DFT results

According to r²SCAN+D3(BJ), BaBi2O4 in C2/m (P = 6 GPa) (remark: without LO-TO splitting) has a highest zone-center phonon of 674 cm-1. According to MACE-MPA-0 (machine-learned potential), Zr4ZnC2Sb in P-6m2 (remark: without LO-TO splitting) has a highest zone-center phonon of 456 cm-1. According to SevenNet-l3i5 (machine-learned potential), Ti3VCN3 in Pmm2 (remark: without LO-TO splitting) has a highest zone-center phonon of 621 cm-1. According to PBEsol, ordered Ga0.25Al0.75N in Amm2 ((001)-plane biaxial strain: -1.5%) (remark: without LO-TO splitting) has a highest zone-center phonon of 729 cm-1. At the r²SCAN+rVV10 level, ordered SnPbS0.5TeSe0.5 in Pm (remark: without LO-TO splitting) shows a highest zone-center phonon of 265 cm-1. At the PET-OMat-S (machine-learned potential) level, MgCaAuAg in F-43m (remark: without LO-TO splitting) shows a highest zone-center phonon of 208 cm-1. According to PBEsol, CuGa3P2Se2 in P-4m2 (remark: without LO-TO splitting) has a highest zone-center phonon of 364 cm-1. At the r²SCAN level, AgSbSe in Pnma (remark: without LO-TO splitting) shows a highest zone-center phonon of 229 cm-1.